Cu$_2$Se$_4$SnZn [I-42m] by r2SCAN with HSE06 band edges -> p-type doping limit above the VBM 0.06 eV, depth of the n-type pinning level below E$_C$ 0.04 eV
BiPSr$_2$Zn [P2$_1$/m], point defect Sr$_\text{Zn}$, at the defect's most favorable μ limit by r2SCAN+rVV10 with HSE06 band edges -> ΔH$_f$ (E$_F$ = E$_{VBM}$ + E$_g$/2) 1.77 eV
dolomite-type B$_2$CaO$_6$Sn, point defect F$_\text{O}$, at the defect's most favorable μ limit by r2SCAN with HSE06 band edges -> ΔH$_f$ (E$_F$ = E$_{VBM}$ + E$_g$/2) 0.94 eV
Mg5TeSe4 [I-4m2], (100) surface, ending in Mg5TeSe4 over Mg5TeSe4, from the bulk band edges by HSE06 -> ionization potential (IP) 6.1 eV
Mn2TiS6 [C2/m] by HSE06 -> calculated single-layer band gap 1.01 eV
RuSi$_2$ [Cmce], (100) face, Ru-terminated, with 4 Si beneath, from the bulk band edges by HSE06 -> ionization potential (IP) 4.4 eV
α-SrCN2 [Pnma], (011) surface, ending in N over SrC by r2SCAN -> surface formation energy 0.4 J m-2
BiO$_4$V [Pbcn], (001) face, O-terminated, with O and BiV beneath by r2SCAN -> surface relaxation Δz of the outer O atoms (relative to the slab center, outward positive) 0.10 angstrom